First-principles data

With optB88-vdW, we obtain for ZrSiTe [P4/nmm] a heat of formation of -0.8 eV/atom.